Calculated properties

RPBE//rev-vdW-DF2 predicts that MoBr₄* → MoBr₃* + Br* on Mo(110) precovered with 3.6 C₂H₅/nm² (1.12 nm² surface supercell) (remark: the saddle has no imaginary mode on a rigid slab; an earlier saddle may be higher; further bonds break past the saddle) has a TS energy vs. gas-phase reactant of -1.92 eV.
HSE06 ΔSCF on r2SCAN geometries predicts that a random atom in a-InZnO (In:Zn = 1:5) (defectless) (remark: not checked against measurements; a learned potential made the glass) has an average O 1s chemical shift from the mean oxygen binding energy in the defect-free film (48 sites) of -0.09 eV, an Eb(O 1s, lowest of 48 sites) − Eb(O 1s, defect-free film mean) of -0.66 eV, a highest O 1s core-level shift among 48 sites, relative to the mean O 1s binding energy of the defect-free film of 0.68 eV, a 1σ spread of the O 1s core-level binding-energy shift over 48 sites of 0.30 eV, an average O 1s binding energy of the 6 sites bonded to 2 In and 2 Zn minus the average for O in the defect-free film of -0.18 eV and an average O 1s binding energy of the 4 sites bonded to 1 In and 2 Zn minus the average for O in the defect-free film of -0.41 eV.
DFT-r2SCAN predicts that the 48 In atoms in a-InZnO (In:Zn = 2:1) (undefected host, quenched structure no. 8) (remark: not checked against measurements; a learned potential made the glass) has an average initial-state In 1s binding energy shift of the 3 atoms coordinated by 4 O, relative to the average over all In atoms of 0.41 eV, an average initial-state In 1s binding energy shift of the 22 atoms coordinated by 5 O, relative to the average over all In atoms of 0.04 eV and an average initial-state In 1s binding energy shift of the 23 atoms coordinated by 6 O, relative to the average over all In atoms of -0.09 eV.
r2SCAN+rVV10 on rescaled r2SCAN geometries gives the V_Al–P complex in tetragonal TiAl₃ in I4/mmm (lowest-energy Al site, P coordinated by 4 Ti and 8 Al, vacancy formation energy included, P from PH₃ releasing H₂, Al referenced to the pure element) (remark: not checked against measurements) a solution energy without ZPE correction of -0.67 eV and an E_sol incl. r2SCAN ZPE of -0.86 eV.